Computed values

r²SCAN+SOC predicts that the Zn_Ga defect in hexagonal GaZr3N2 in P6_3/mmc (1 of 6 replaced) (remark: doubtful: it includes the strain energy of another functional's geometry) has an energy of substitution of 0.97 eV.
r2SCAN meta-GGA predicts that cubic MgSrCs2Br6 in Fm-3m has an a-axis length of 11.31 Å.
DFT (PBEsol) gives the (11-20) face of rhombohedral In5Te2Se2S in R3m (t_film = 4.2 Å) an average distance from each atom to its closest neighbor of 2.745 Å, a height difference between the highest and lowest nuclei in the film of 2.909 Å and a shortest interatomic contact of 2.526 Å.
r2SCAN meta-GGA predicts that hexagonal AlZn2Pt in P6_3/mmc has an a-axis length of 4.221 Å and a cell length c of 8.011 Å.